- CaMg5La4 (space group P4/mmm), (101) surface, 15.4 Å film: DFT-HSE06 calculated bandgap energy 0.0 eV
- Pt7Cu4 (space group P-1, #2): DFT-PBEsol calculated bandgap energy 0.0 eV
- Bi4SSe5 (space group Cm): r2SCANh calculated bandgap energy 1.2 eV
- V6Ga2C (space group I4/mmm), (101) surface, 17.6 Å film: DFT-PBEsol calculated bandgap energy 0.0 eV
- IrRhP4 (space group Pc): DFT-HSE06 calculated bandgap energy 1.1 eV
- Ti5In4Al (space group P4/mmm), (101) surface, 11.6 Å film: DFT-HSE06 calculated bandgap energy 0.0 eV
- Li3AgCd2Ge2Se6Te2 (space group P1, #1): GW (G₀W₀@r2SCAN) calculated bandgap energy 1.7 eV
- Ag2CrGaF8 (space group Cmmm, #65), (010) slab, 3.8 Å thick: DFT-HSE06 calculated bandgap energy 4.2 eV
- MgTiIrAl (space group F-43m, #216), (110) slab, 17.5 Å thick: DFT (LDA) calculated bandgap energy 0.0 eV
- Pb3Sn3S2Se4 (space group P-3m1, #164), (10-10) slab, 7.3 Å thick: vdW-DF3-opt1 calculated bandgap energy 0.7 eV
- RbNaTlBi, (11-20) thin film, slab thickness of about 11 Å, indexed in the ordered cell, Na atoms nearest the surface replaced with In: DFT-HSE06 calculated bandgap energy 0.7 eV
- Ag2GeSiS4 (space group Pmn2_1, #31), (010) slab, 12.8 Å thick: DFT-HSE06 calculated bandgap energy 2.8 eV